DFT results

AlSe₃Si (P3̄1m, trigonal); r²SCAN+rVV10; average volume per atom 22.8 Å3/atom
magnesium tin phosphide MgSnP₂ (P4₁2₁2, tetragonal); r²SCAN; average volume per atom 26.2 Å3/atom